DFT results

Formula  Symmetry  Functional  Largest atomic moment [μB]  Magnetisation [T]  Lead of parallel spins over the best other order [meV per magnetic atom]
Fe3(AsO3)(AsO4)2  P1  r2SCAN+U  3.83  0.00  -30.8
Ni2MoO6  P42/mnm  r2SCAN+U  1.10  0.00  -9